Computed values

| Formula | Symmetry | Theory | Remark | Energy of formation [eV per atom] |
|---|---|---|---|---|
| Ca6AuAg | I4/mmm | optB88-vdW | doubtful: it includes the strain energy of another functional's geometry | -0.3 |
| Zr₂CrTi₃ | P6₃/mmc | HSE | - | 0.3 |
| ordered InP₀.₄As₀.₆ | C2 | r2SCAN+SOC | doubtful: it includes the strain energy of another functional's geometry | -0.4 |
| KRhTe2 | P-3m1 | GGA-PBEsol | - | -0.6 |
| Al₆NAsSb₄ | C2 | r²SCAN | - | -0.3 |
| Al5PSb4 | R3m | r²SCAN | - | -0.3 |
| Ca2Mg5Y | I4/mmm | PET-OMAD-S (machine-learned potential) | - | -0.1 |
| Mg₃Y₃Ir₂Au | P6̄2m | r2SCAN+SOC | doubtful: it includes the strain energy of another functional's geometry | -0.7 |